DFT results

formula & symmetry & system & method & Li–Ge interatomic distance (4 closest Ge neighbours) [Å] & Li–Ge bond-stretching force constant (4 nearest Ge neighbours) [eV/Å²] & 5th to 10th shortest Li–Ge interatomic distance [Å] & Li–Ge stretching force constant for the 5th to 10th nearest Ge atoms [eV/Å²] \\
\hline
diamond-cubic Ge & Fd-3m, No. 227 & Li(i) defect, defect charge of +1 & DFT-HSE06 & 2.54 & 2.1 & 2.86 & 0.8 \\